Simulation summary

compound, system, method, remark, result
α-cristobalite SiO2(101) slab terminated by 2.4 Me3SiO and 2.4 OH groups per nm² of surface, "C atom (in a molecule with no bond to the surface; bonded to H, C and N; one of 2 alike) of intact adsorbed 1,3-dimethylimidazol-2-ylidene, adsorbed at a surface density of 0.61 × 10¹⁴ per cm²", HSE06 ΔSCF on r²SCAN+rVV10 geometries, not checked against measurements; one of several forms of this termination, "core-level C 1s binding-energy shift (relative to C bonded to H, C and N in gaseous IMe) 0.09 eV"
hydroxylated (-111) surface of monoclinic HfO2 with 2.3 terminal and 2.3 bridging OH groups per nm², "C atom (in C4H10Ga; bonded to 2 H, C and Ga; one of 2 alike) of the adsorbed product of the step O-H* + GaEt3 → O-GaEt2* + C2H6, adsorbed at a surface density of 0.76 × 10¹⁴ per cm²", r²SCAN ΔSCF on r²SCAN+rVV10 geometries, not checked against measurements; the product may have lower forms, "C 1s CLS relative to C bonded to 2 H, C and Ga in gas-phase TEGa -0.72 eV; initial-state C 1s CLS relative to C bonded to 2 H, C and Ga in gas-phase TEGa 0.20 eV; final-state (screening) part of the C 1s shift (relative to C bonded to 2 H, C and Ga in gaseous GaEt3) -0.92 eV"
SiO2 on 4H-SiC(1-100), C atom (bonded to 1 H at 1.10 Å and 3 Si at 1.81 to 1.84 Å; bonded to the added H; 0.7 Å into the 4H-SiC from the interface) at interstitial H (charge -1; 1.7 Å into the 4H-SiC from the interface) in a stack, HSE06 ΔSCF, atoms' shifts narrowly missed their lab check; one small model of the interface, C 1s binding energy shift with respect to the average in the interior of defect-free 4H-SiC -0.82 eV